Simulation summary

According to r2SCAN, CaCs<sub>2</sub>S<sub>2</sub> (space group Ibam) has a formation energy of -1.69 eV/atom. At the HSE06 level, ZrSnCl<sub>6</sub> (space group R-3) (-0.8% uniaxial strain along [0001]) shows a mean transverse strain of 0.377 %. According to GFN1-xTB (tight binding), In5P4Sb (space group Imm2) (remark: without LO-TO splitting) has a highest zone-center phonon frequency of 344 cm-1. At the r2SCAN level, wurtzite CdTe (space group P63mc) (+1.5% biaxial strain in the (11-20) plane) shows a strain normal to the (11-20) plane of -1.421 %. Measurements on HfO2 (P21/c) find a thermal conductivity of 1.67 W/(m K) (monoclinic, 311 K). At the PET-OMat-S (machine-learned potential) level, monoclinic HfO2 (space group P21/c) shows a mean lattice thermal conductivity at 300 K of 9.775 W/(m K) and a mean lattice thermal conductivity at 300 K with a single isotope of each element of 9.806 W/(m K). At the HSE06 level, CuAuRb<sub>2</sub>Se<sub>2</sub> (space group C2/m) (+1% uniaxial strain along [100]) shows a computed band gap of 2.32 eV. At the PBEsol+DMFT level, 2H-copper aluminum oxide (space group P6<sub>3</sub>/mmc) (at 4 GPa) shows a computed band gap of 4.10 eV. At the HSE06 level, TlHIBr (space group Ima2) shows a computed band gap of 2.68 eV. At the PBEsol level, MgZrRhIn (space group F-43m) shows a bulk modulus of 117 GPa. At the PET-OMAD-S (machine-learned potential) level, Zn<sub>2</sub>Pb<sub>3</sub>SeTe<sub>4</sub> (space group R3m) shows a lowest optical phonon at the zone centre (negative if imaginary) of -40.85 cm⁻¹. At the PBEsol level, Zn<sub>2</sub>PdBaSi (space group I4mm) (+1.5% shear strain between [110] and [001]) shows a lowest optical phonon at the zone centre (negative if imaginary) of 76.68 cm⁻¹. According to HSE06, CuAl2-type NiTa<sub>2</sub> (-2% biaxial strain in the (100) plane) has a density of states within about 0.2 eV of the Fermi level of 0.653 states/eV per atom, an energy relative to the unstrained cell of 14.32 meV/atom and a mean in-plane stress, positive in tension of -7.835 GPa.